DFT results

Ti2Ta2Ir5Ni (space group P4mm); PET-OMat-S (machine-learned potential) (remark: without LO-TO splitting); highest optical phonon frequency at Γ: 257 cm-1